Compound & Symmetry & System & Theory & Result \\
\hline
tetragonal Mg$_{2}$ScSn & #123 & pressure: 2 GPa & PBEsol & lowest optical phonon at the zone centre (negative if imaginary) 150.0 cm⁻¹ \\
monoclinic CaAu$_{2}$GeS$_{2}$Se$_{2}$ & #5 & - & r2SCAN & lowest optical phonon at the zone centre (negative if imaginary) 31.22 cm⁻¹; mean electronic relative permittivity 6.189; long-wavelength refractive index (mean over directions) 2.488 \\
orthorhombic Hf$_{2}$TiSiO$_{8}$ & #35 & - & r2SCAN & lowest optical phonon at the zone centre (negative if imaginary) 57.63 cm⁻¹; mean lattice thermal conductivity at 300 K 4.662 W/(m K); mean lattice thermal conductivity at 300 K with a single isotope of each element 4.668 W/(m K) \\
W2VSi2 & P4/mbm & - & PBEsol & lowest optical phonon at the zone centre (negative if imaginary) 56.78 cm⁻¹; resistivity from phonons at 300 K (in the basal plane) 73.37 μΩ cm; resistivity from phonons at 300 K (along c) 109.6 μΩ cm; electron-phonon coupling constant λ 1.122; electrons' mean free path at 300 K 1.594 nm \\
MgLuNO & P4/mmm & - & PBEsol & lowest optical phonon at the zone centre (negative if imaginary) 147.5 cm⁻¹ \\
orthorhombic TaGa & #63 & - & HSE06 & lowest optical phonon at the zone centre (negative if imaginary) 74.62 cm⁻¹ \\
rhombohedral zinc silicon nitride & #160 & keeping the ZnGeN$_{2}$ lattice & r2SCAN & lowest optical phonon at the zone centre (negative if imaginary) 177.5 cm⁻¹ \\
trigonal In$_{3}$Ga$_{5}$Sb$_{8}$ & #156 & - & PBEsol & lowest optical phonon at the zone centre (negative if imaginary) 19.51 cm⁻¹; mean lattice thermal conductivity at 300 K 7.716 W/(m K); lattice thermal conductivity across the c axis at 300 K 8.627 W/(m K); lattice thermal conductivity along the c axis at 300 K 5.895 W/(m K); mean lattice thermal conductivity at 300 K with a single isotope of each element 7.798 W/(m K) \\